Q: What does DFT (r2SCAN) give for Ru4Co3 (R-3m)?
A: The density of states within about 0.2 eV of the Fermi level is 1.161 states/eV per atom, the spin polarisation near the Fermi level is -12.23 % and the largest spin moment on one atom is 1.932 μB.

Q: What does HSE06@PBE give for a substitutional sodium impurity at the calcium site (site 3 of 3) in rhombohedral alite (tricalcium silicate) (substitution level 1/9)?
A: The calculated widest gap near the Fermi level is 3.079 eV, the calculated gap between filled and empty levels is 2.097 eV, the net spin moment of the cell is 1 μB and the largest spin moment on one atom is 0.299 μB.